[LDA (VWN)] AlBN2 in P-6m2: conduction-band effective mass = 0.81 m₀
[GGA-PBEsol] orthorhombic Sr₂ScNbO₆ in Pmm2 (remark: doubtful): conduction-band effective mass = 0.95 m₀
[GGA-PBE] rhombohedral LaAgO₂ in R-3m, on the lattice of LuAgO2 (remark: doubtful): conduction-band effective mass = 0.52 m₀
[GGA-PBE] hexagonal LuGaO₃ in P6₃/mmc, +1.5% shear strain between [0001] and [11-20]: conduction-band effective mass = 0.31 m₀
[rev-vdW-DF2] SnGeO3 in C2/m, -1.5% biaxial strain in the (001) plane: conduction-band effective mass = 0.35 m₀
[SCAN] cubic KI in Fm-3m: conduction-band effective mass = 0.34 m₀; vs lab value: electron mass = 0.398 m_e (NaCl structure, band mass, not polaron mass)
[LDA (VWN)] rhombohedral PbCdSSe in R3m: conduction-band effective mass = 0.21 m₀
[mBJ] monoclinic InCu₇O₄ in C2/m (remark: doubtful): conduction-band effective mass = 0.32 m₀
[r²SCAN] rhombohedral PbCdSe₂ in R-3m: conduction-band effective mass = 0.20 m₀
[GGA-PBEsol] monoclinic ordered Ge₀.₂₅Si₀.₇₅O₂ in C2/m, -0.75% biaxial strain in the (100) plane: conduction-band effective mass = 0.45 m₀
[PW91] monoclinic Y₂AlN₃ in C2/m (remark: doubtful): conduction-band effective mass = 0.26 m₀
[GGA-PBEsol] rhombohedral ordered Si₁.₅Ge₁.₅N₄ in R3, +3% uniaxial strain along [0001]: conduction-band effective mass = 0.32 m₀
[GFN1-xTB (tight binding)] W3MoS8 in P-6m2, at 6 GPa: conduction-band effective mass = 1.18 m₀
[optB88-vdW] trigonal K₃Sb₂Cl₉ in P321, +1.5% biaxial strain in the (0001) plane: conduction-band effective mass = 0.96 m₀
[GGA-PBEsol] orthorhombic ordered Sn₀.₂₅Ge₀.₂₅Si₀.₅O₂ in Immm, +4.5% shear strain between [001] and [100]: conduction-band effective mass = 0.30 m₀
[LDA] ordered Cd₀.₅Zn₀.₅Cl₂, freestanding sheet, +1.2% biaxial strain in its plane: conduction-band effective mass = 0.42 m₀
[GGA-PBEsol] orthorhombic Pb₃SnTi₂O₉ in Cmmm (remark: doubtful): conduction-band effective mass = 1.20 m₀
[BLYP+D3(BJ)] 15R-SiC, -1% biaxial strain in the (0001) plane: conduction-band effective mass = 0.37 m₀; vs lab value: unstrained SiC (15R, R3m): electron mass = 1 m_e
[GGA-PBEsol] monoclinic LaScSi₂O₇ in C2: conduction-band effective mass = 2.03 m₀
[LAK] tetragonal ordered Ba₀.₅Ca₀.₅TiO₃ in P4/mmm: conduction-band effective mass = 0.65 m₀
[GGA-PBE] orthorhombic TiO₂ in Pnma, +2.25% shear strain between [100] and [010]: conduction-band effective mass = 2.03 m₀; vs lab value: unstrained TiO2 (anatase, I41/amd): electron mass = 1 m_e (single crystal)
[GGA-PBE] NaScHf2O6 in I-42m, at 16 GPa (remark: doubtful): conduction-band effective mass = 3.54 m₀
[r²SCAN] cubic CsRbSnCl₆ in F-43m: conduction-band effective mass = 0.64 m₀
[GGA-PBEsol] tetragonal YOCl in P4/nmm: conduction-band effective mass = 0.52 m₀